Crystal & Space group & Case & Theory & Remark & Result \\
\hline
3C-CSi & F$\bar{4}$3m & Zn incorporated on the Si sublattice (Zn$_{\mathrm{Si}}$), uncharged, 2 unpaired e⁻ & HSE06 (partly with r2SCAN force constants) + T-matrix and Boltzmann transport & the same calculation in r2SCAN missed its lab check; leaves out scattering by the defect's spin or reorientation; may not be converged in the phonon mesh; rough, as its spin state depends on the k-points & κ$_{lat}$(300 K) at a defect concentration of 1×10¹⁷ cm⁻³ 536 W/mK; lattice thermal conductivity (LTC) with 1 × 10^18 defects/cm^3 at T = 300 K 502 W/mK; phonon thermal conductivity at 300 K and a defect density of 1 × 10¹⁹ cm⁻³ 382 W/mK; lattice contribution to the thermal conductivity at 300 K with 1 × 10²⁰ defects per cm³ 196 W/mK \\
cubic InP & F$\bar{4}$3m & interstitial Mg atom (Mg$_{\mathrm{i}}$), defect charge +2, concentration 1e20 cm⁻³, carrier-phonon scattering not included & PBEsol (partly with r2SCAN force constants) + T-matrix and Boltzmann transport & the same calculation in r2SCAN missed its lab check on dopants that give free carriers; the defect's scattering is probably a little low & phonon thermal conductivity k$_{ph}$ at 300 K for a Casimir length of 20 nm 3.27 W/mK; phonon thermal conductivity k$_{ph}$ at 300 K for a Casimir length of 100 nm 7.01 W/mK; phonon thermal conductivity k$_{ph}$ at 300 K for a Casimir length of 1000 nm 15.0 W/mK \\
ZnInGaO4 & R3m & Hf on Ga's site, ordered model, charge +1, no free-carrier scattering, 1e20 defects/cm³ & HSE06 (partly with r2SCAN force constants) + T-matrix and Boltzmann transport & the same calculation in r2SCAN missed its lab check on dopants that give free carriers; the defect's scattering is probably a little low; the real, disordered material conducts heat much less well & 300 K lattice thermal conductivity k$_{⊥c}$ 23.5 W/mK; c-axis lattice thermal conductivity κ$_L$ at 300 K 17.5 W/mK \\
MgO & Fm-3m & interstitial H, charge +1, no free-carrier scattering & r2SCAN + T-matrix and Boltzmann transport & this method missed its lab check on dopants that give free carriers; the defect's scattering is probably a little low & κ$_{lat}$(300 K) at a defect concentration of 1×10¹⁷ cm⁻³ 53.8 W/mK; lattice thermal conductivity (LTC) with 1 × 10^18 defects/cm^3 at T = 300 K 53.6 W/mK; phonon thermal conductivity at 300 K and a defect density of 1 × 10¹⁹ cm⁻³ 52.1 W/mK; lattice contribution to the thermal conductivity at 300 K with 1 × 10²⁰ defects per cm³ 42.7 W/mK; phononic thermal conductivity at 300 K with 1 × 10²¹ defects per cubic centimetre 21.6 W/mK \\
cubic C & Fd$\bar{3}$m & substitutional Ca dopant (Ca$_{\mathrm{C}}$), defect charge -2, concentration 1e20 cm⁻³, carrier-phonon scattering not included & r2SCAN + T-matrix and Boltzmann transport & this method missed its lab check on dopants that give free carriers & phonon thermal conductivity k$_{ph}$ at 300 K for a Casimir length of 20 nm 60.0 W/mK; phonon thermal conductivity k$_{ph}$ at 300 K for a Casimir length of 100 nm 156 W/mK; phonon thermal conductivity k$_{ph}$ at 300 K for a Casimir length of 1000 nm 289 W/mK \\
α-Ga2O3 & R-3c & Si on Ga's site, charge +1, no free-carrier scattering, 1e20 defects/cm³, averaged over directions & HSE06 (partly with r2SCAN force constants) + T-matrix and Boltzmann transport & the same calculation in r2SCAN missed its lab check on dopants that give free carriers; the defect's scattering is probably a little low & phonon thermal conductivity at 300 K with defect-induced force-constant changes but no mass difference 14.0 W/mK \\
wurtzite AlN & P6$_3$mc & interstitial Zn atom (Zn$_{\mathrm{i}}$), +2 charge state, 1 × 10²⁰ defects per cm³, excluding scattering by free carriers, isotropic average & r2SCAN + T-matrix and Boltzmann transport & this method missed its lab check on dopants that give free carriers; the defect's scattering is probably a little low & phonon thermal conductivity k$_{ph}$ at 300 K for a Casimir length of 20 nm 25.8 W/mK; phonon thermal conductivity k$_{ph}$ at 300 K for a Casimir length of 100 nm 49.7 W/mK; phonon thermal conductivity k$_{ph}$ at 300 K for a Casimir length of 1000 nm 75.8 W/mK \\